DFT results

With HSE06, we obtain for the (110) surface of Pd8Te [I4/mmm] (11.7 Å film) a WF of 4.95 eV.

With PBEsol, we obtain for Ca2In2Bi3 [C2/m] a heat of formation of -0.41 eV per atom.

With r2SCAN+rVV10, we obtain for silicon [P4$_3$2$_1$2] a calculated bandgap energy of 1.37 eV. Experiment gives Si (adamantine, Fd-3m) a band gap of 1.12 eV (300 K).

Calculations on the (0001) surface plane of Nb-Au compound NbAu$_4$ [R$\bar{3}$m] (11.9 Å thick film) with LDA yield a WF of 5.25 eV.

With r2SCAN, we obtain for Ag substituting for Ti in Ti3Se4 [P63/m] (1 in 12) (remark: doubtful: the average over energy may be far from the value at the Fermi level itself, and can even change the other way) a mean density of states in a window of roughly ±0.4 eV centred on E$_F$ of 0.638 states/eV per atom.

With HISS, we obtain for a Cd atom occupying a Cu lattice site (Cd$_\text{Cu}$) (site 2 of 5) in Co-Ag-Cu compound Co$_3$Ag$_4$Cu$_5$ [P3m1] (with 20% cadmium) a mean density of states in a window of roughly ±0.4 eV centred on E$_F$ of 0.237 states/eV per atom, a spin polarisation in the vicinity of the Fermi level of -7.62 % and a largest atomic spin magnetic moment of 2.393 μ_B.

Calculations on the (100) surface plane of MgPb$_4$S$_4$Se [Imm2] (4.1 Å thick film) with revTPSS (remark: doubtful: it includes the strain energy of another functional's geometry) yield a surface energy per unit area of 0.29 J/m².

Calculations on thallium(I) nitrite [P3$_1$21] with DD-RSH-CAM yield a calculated bandgap energy of 4.04 eV.

Calculations on Cr substituting for V in SrV2O5 [Pmmn] (1 in 8) with r2SCAN yield a calculated max. energy gap near E$_F$ of 0.622 eV and a calculated highest occupied to lowest unoccupied eigenvalue gap of 0.622 eV.

With PBEsol, we obtain for the (110) surface of In6HgTe4 [P-1] (8.1 Å film) a surface energy per unit area of 0.23 J/m².

Calculations on a neutral Mn-on-Ir antisite (13-fold site) in Ti5MnIr6 [Immm] (24-atom cell, from the pure elements) with HSE06 (remark: doubtful: it includes the strain energy of another functional's geometry) yield a formation energy of 3.27 eV.

With PET-OMat-S (machine-learned potential), we obtain for the (010) surface plane of Pd-Au-Sn compound Pd$_2$Au$_3$Sn$_2$ [C2/m] (7.0 Å thick film) a surface energy per unit area of 0.86 J/m².

With PBEsol+SOC, we obtain for a Bi atom occupying a Si lattice site (Bi$_\text{Si}$) (site 2 of 7) in 21R-silicon carbide (with 14.3% bismuth) a net spin magnetization integrated over the cell of 0.987 μ_B, a largest atomic spin magnetic moment of 0.345 μ_B and a magnitude of the largest atomic orbital magnetic moment of 0.001 μ_B.

With r2SCAN, we obtain for the Nb-Ni-Pt compound Nb$_4$Ni$_3$Pt [Fmm2] a mean density of states in a window of roughly ±0.4 eV centred on E$_F$ of 0.937 states/eV per atom.

Calculations on the (100) surface plane of SiGe [Pmma] (7.8 Å thick hydrogen-passivated film) with r2SCAN yield an electron affinity (EA) of 3.34 eV.

With PET-OMAD-S (machine-learned potential), we obtain for the Sc-Au-Zn-Ga compound ScAu$_2$Zn$_2$Ga [P$\bar{3}$m1] a volume of 16.6 Å3/atom.